Cobalt incorporated on the indium sublattice in bixbyite indium(III) oxide (charge 0, spin 2, on the In site with 6 O at a mean 2.18 Å, about S6 symmetry, nucleus: Co with 6 O at 2.06 to 2.08 Å, part of the defect and with the most spin) was studied in r²SCAN on HSE06 geometries (remark: transition-metal guests' couplings missed their lab check; the orbital term is left out, and may be large; in a test radical the isotropic part was over 25% off the all-electron value), where its A_iso(⁵⁹Co) equals -146 MHz and its ⁵⁹Co anisotropic HFCC T (A∥ = a_iso + 2T) equals -38.7 MHz.

Within DFT-HSE06, Co on Si's site in 4H-SiC in P63mc (4H polytype, charge -2, spin 3/2, on the hexagonal site of Si, about C3v symmetry, nucleus: Co with 4 C at 2.02 to 2.03 Å, part of the defect and with the most spin) (remark: transition-metal guests' couplings missed their lab check; the orbital term is left out, and may be large) is found to have an A_iso(⁵⁹Co) of -83.8 MHz and a ⁵⁹Co anisotropic HFCC T (A∥ = a_iso + 2T) of -1.59 MHz.

Interstitial Co in wurtzite GaN in P63mc (charge +2, spin 3/2, about C3v symmetry, nucleus: Co with 3 N at 2.04 Å and 6 Ga at 2.32 to 2.58 Å, part of the defect and with the most spin) was studied in PBEsol on HSE06 geometries (remark: transition-metal guests' couplings missed their lab check; the orbital term is left out, and may be large), where its A_iso(⁵⁹Co) equals -101 MHz and its ⁵⁹Co anisotropic HFCC T (A∥ = a_iso + 2T) equals 16.5 MHz.

Cobalt incorporated on the hafnium sublattice in baddeleyite-type hafnia (charge -1, spin 2, about C1 symmetry, nucleus: Co with 5 O at 1.92 to 2.26 Å, part of the defect and with the most spin) was studied in DD-PBE0 on HSE06 geometries (remark: transition-metal guests' couplings missed their lab check; the orbital term is left out, and may be large), where its A_iso(⁵⁹Co) equals -166 MHz and its ⁵⁹Co anisotropic HFCC T (A∥ = a_iso + 2T) equals 41.8 MHz.